Task: estimate the B3LYP-D4/C-PCM with no outer waters result for [Co(C<sub>2</sub>H<sub>3</sub>N<sub>3</sub>)(H<sub>2</sub>O)<sub>5</sub>]³⁺(aq) (octahedral, singlet, ligand bound by 1 ring N, protonated at ring N; ligand, in any protonation state: 1,2,4-triazole).
Answer: highest ν<sub>harm</sub> 3764 cm^-1

Q: What does B3LYP-D4/C-PCM with no outer waters give for aqueous [Ru(C5H8NO2)(H2O)4]²⁺ (octahedral, doublet, ligand bound by 1 amine N and 1 carboxyl O; ligand, in any protonation state: L-prolinate)?
A: The highest ν<sub>harm</sub> is 3796 cm^-1.

Task: estimate the B3LYP-D4/C-PCM with no outer waters result for the neutral complex [Ag(C<sub>2</sub>H<sub>2</sub>N<sub>3</sub>)(H<sub>2</sub>O)] in water (linear, singlet, ligand bound by 1 ring N; ligand, in any protonation state: 1,2,4-triazole).
Answer: highest ν<sub>harm</sub> 3813 cm^-1

Q: What does B3LYP-D4/C-PCM with no outer waters give for Au(HSO<sub>4</sub>)(OH)(H<sub>2</sub>O)<sub>2</sub>⁺ (aq) (square planar, singlet, ligand bound by 1 sulfuryl O, protonated at sulfuryl O; ligand, in any protonation state: sulfate)?
A: The highest ν<sub>harm</sub> is 3727 cm^-1.

Q: What does B3LYP-D4/C-PCM with no outer waters give for aqueous [Cu(C2H2N3)(H2O)] (linear, singlet, ligand bound by 1 ring N; ligand, in any protonation state: 1,2,3-triazole)?
A: The highest ν<sub>harm</sub> is 3800 cm^-1.

Task: estimate the B3LYP-D4/C-PCM with no outer waters result for the aqueous [Hg(NH<sub>3</sub>)<sub>4</sub>]²⁺ ion (tetrahedral geometry, singlet state).
Answer: highest ν<sub>harm</sub> 3577 cm^-1

Q: What does B3LYP-D4/C-PCM with no outer waters give for [Fe(NH<sub>3</sub>)<sub>6</sub>]³⁺(aq) (octahedral, S = 1/2)?
A: The highest ν<sub>harm</sub> is 3547 cm^-1.

Task: estimate the B3LYP-D4/C-PCM with no outer waters result for the neutral complex [Hg(C<sub>3</sub>H<sub>3</sub>O<sub>4</sub>)(OH)(H<sub>2</sub>O)<sub>2</sub>] in water (distorted seesaw, singlet, ligand bound by 1 carboxyl O, protonated at carboxyl O; ligand, in any protonation state: malonate).
Answer: highest ν<sub>harm</sub> 3844 cm^-1

Q: What does B3LYP-D4/C-PCM with no outer waters give for the neutral complex [CdCl(OH)(H<sub>2</sub>O)<sub>3</sub>] in water (distorted trigonal bipyramidal, singlet)?
A: The highest ν<sub>harm</sub> is 3836 cm^-1.

Q: What does B3LYP-D4/C-PCM with no outer waters give for the aqueous [Co(C<sub>2</sub>H<sub>3</sub>N<sub>3</sub>)<sub>2</sub>(H<sub>2</sub>O)<sub>4</sub>]²⁺ ion (octahedral, quartet, ligand bound by 2 ring N, protonated at ring N ×2; ligand, in any protonation state: 1,2,4-triazole)?
A: The highest ν<sub>harm</sub> is 3832 cm^-1.

Task: estimate the B3LYP-D4/C-PCM with no outer waters result for [TiF<sub>7</sub>]³⁻ dissolved in water (pentagonal-bipyramidal geometry, singlet state).
Answer: highest ν<sub>harm</sub> 515 cm^-1

Task: estimate the B3LYP-D4/C-PCM with no outer waters result for C<sub>3</sub>H<sub>6</sub>NO<sub>2</sub>⁻ in water (singlet; ligand, in any protonation state: L-alaninate).
Answer: highest ν<sub>harm</sub> 3556 cm^-1

Task: estimate the B3LYP-D4/C-PCM with no outer waters result for [ScF<sub>6</sub>]³⁻ dissolved in water (singlet state, octahedral geometry).
Answer: highest ν<sub>harm</sub> 449 cm^-1

Q: What does B3LYP-D4/C-PCM with no outer waters give for the neutral complex [Ga(HO<sub>2</sub>)<sub>3</sub>(H<sub>2</sub>O)<sub>2</sub>] in water (trigonal bipyramidal, singlet, ligand bound by 3 O, protonated at O ×3; ligand, in any protonation state: peroxide)?
A: The highest ν<sub>harm</sub> is 3776 cm^-1.

Task: estimate the B3LYP-D4/C-PCM with no outer waters result for aqueous [Cu(OH)(H2O)5]⁺ (octahedral, doublet).
Answer: highest ν<sub>harm</sub> 3840 cm^-1

Task: estimate the B3LYP-D4/C-PCM with no outer waters result for the aqueous [Y(H<sub>2</sub>PO<sub>4</sub>)(H<sub>2</sub>O)<sub>7</sub>]²⁺ ion (square antiprismatic, singlet, ligand bound by 1 phosphoryl O, protonated at phosphoryl O ×2; ligand, in any protonation state: phosphate).
Answer: highest ν<sub>harm</sub> 3834 cm^-1

Q: What does B3LYP-D4/C-PCM with no outer waters give for the neutral complex [Si(C<sub>2</sub>H<sub>2</sub>O<sub>3</sub>)(OH)<sub>2</sub>(H<sub>2</sub>O)] in water (trigonal bipyramidal, singlet, ligand bound by 1 alcohol O and 1 carboxyl O; ligand, in any protonation state: glycolate)?
A: The highest ν<sub>harm</sub> is 3817 cm^-1.

Q: What does B3LYP-D4/C-PCM with no outer waters give for Ni(C<sub>2</sub>H<sub>4</sub>NO<sub>2</sub>)(H<sub>2</sub>O)<sub>4</sub>⁺ (aq) (octahedral, triplet, ligand bound by 1 O on N and 1 carbonyl O, protonated at amide N; ligand, in any protonation state: acetohydroxamate) (remark: a structure keeps a stray imaginary mode)?
A: The highest ν<sub>harm</sub> is 3827 cm^-1.

Task: estimate the B3LYP-D4/C-PCM with no outer waters result for [SnCl(OH)<sub>2</sub>]⁻(aq) (trigonal pyramidal, S = 0).
Answer: highest ν<sub>harm</sub> 3786 cm^-1

Q: What does B3LYP-D4/C-PCM with no outer waters give for [VO(H<sub>2</sub>O<sub>2</sub>)(O<sub>2</sub>)<sub>2</sub>]⁻(aq) (roughly pentagonal pyramidal, singlet, ligand bound by 4 O and 1 OH, protonated at O and coordinated O; ligand, in any protonation state: peroxide)?
A: The highest ν<sub>harm</sub> is 3665 cm^-1.

Task: estimate the B3LYP-D4/C-PCM with no outer waters result for aqueous [Zr(C2H4NO2)(OH)3(H2O)] (distorted octahedral, singlet, ligand bound by 1 O on N and 1 carbonyl O, protonated at amide N; ligand, in any protonation state: acetohydroxamate).
Answer: highest ν<sub>harm</sub> 3846 cm^-1

Task: estimate the B3LYP-D4/C-PCM with no outer waters result for [Cu(C<sub>2</sub>O<sub>4</sub>)(H<sub>2</sub>O)]⁻(aq) (distorted T-shaped, singlet, ligand bound by 2 carboxyl O; ligand, in any protonation state: oxalate).
Answer: highest ν<sub>harm</sub> 3815 cm^-1

Task: estimate the B3LYP-D4/C-PCM with no outer waters result for the aqueous [Zr(NH<sub>2</sub>O)(OH)(H<sub>2</sub>O)<sub>5</sub>]²⁺ ion (distorted dodecahedral, singlet, ligand bound by 1 O on N and 1 amine N; ligand, in any protonation state: hydroxylamine).
Answer: highest ν<sub>harm</sub> 3831 cm^-1

Task: estimate the B3LYP-D4/C-PCM with no outer waters result for aqueous [ZnF(H2O)5]⁺ (octahedral, singlet).
Answer: highest ν<sub>harm</sub> 3830 cm^-1

Q: What does B3LYP-D4/C-PCM with no outer waters give for the neutral complex [WO(C<sub>2</sub>H<sub>2</sub>O<sub>3</sub>)(OH)<sub>2</sub>(H<sub>2</sub>O)] in water (distorted octahedral, singlet, ligand bound by 1 alcohol O and 1 carboxyl O; ligand, in any protonation state: glycolate)?
A: The highest ν<sub>harm</sub> is 3820 cm^-1.

Q: What does B3LYP-D4/C-PCM with no outer waters give for Ni(C<sub>5</sub>HF<sub>6</sub>O<sub>2</sub>)(H<sub>2</sub>O)<sub>4</sub>⁺ (aq) (octahedral, triplet, ligand bound by 2 carbonyl O; ligand, in any protonation state: hexafluoroacetylacetonate)?
A: The highest ν<sub>harm</sub> is 3822 cm^-1.

Q: What does B3LYP-D4/C-PCM with no outer waters give for the neutral complex [Ni(C<sub>4</sub>H<sub>2</sub>O<sub>4</sub>)(H<sub>2</sub>O)<sub>5</sub>] in water (octahedral, triplet, ligand bound by 1 carboxyl O; ligand, in any protonation state: maleate)?
A: The highest ν<sub>harm</sub> is 3824 cm^-1.

Task: estimate the B3LYP-D4/C-PCM with no outer waters result for [VO(O<sub>2</sub>)(OH)<sub>2</sub>]⁻(aq) (roughly square pyramidal, singlet, ligand bound by 2 O; ligand, in any protonation state: peroxide).
Answer: highest ν<sub>harm</sub> 3777 cm^-1

Task: estimate the B3LYP-D4/C-PCM with no outer waters result for the neutral complex [Fe(CN)<sub>2</sub>(H<sub>2</sub>O)<sub>4</sub>] in water (octahedral, quintet, ligand bound by 2 C; ligand, in any protonation state: cyanide).
Answer: highest ν<sub>harm</sub> 3831 cm^-1

Q: What does B3LYP-D4/C-PCM with no outer waters give for aqueous [Ti(C3H3O4)2(OH)2(H2O)] (distorted octahedral, singlet, ligand bound by 3 carboxyl O, protonated at carboxyl O ×2; ligand, in any protonation state: malonate)?
A: The highest ν<sub>harm</sub> is 3823 cm^-1.

Task: estimate the B3LYP-D4/C-PCM with no outer waters result for the neutral complex [NbO(NO<sub>3</sub>)(OH)<sub>2</sub>(H<sub>2</sub>O)<sub>2</sub>] in water (distorted octahedral, singlet, ligand bound by 1 O; ligand, in any protonation state: nitrate).
Answer: highest ν<sub>harm</sub> 3804 cm^-1

Q: What does B3LYP-D4/C-PCM with no outer waters give for the aqueous [Ga(C<sub>2</sub>HO<sub>4</sub>)(H<sub>2</sub>O)<sub>5</sub>]²⁺ ion (octahedral, singlet, ligand bound by 1 carboxyl O, protonated at carboxyl O; ligand, in any protonation state: oxalate)?
A: The highest ν<sub>harm</sub> is 3788 cm^-1.